DFT results

| crystal | symmetry | case | theory | formation energy [eV] |
|---|---|---|---|---|
| Sr2V2O7 | P-1 | neutral O vacancy (site 1 of 7), 44-atom cell, from the pure elements | HSE | 3.4 |
| Ga8P7As | P1 | neutral Ga vacancy (site 2 of 8), 32-atom cell, from the pure elements | r²SCAN | 4.7 |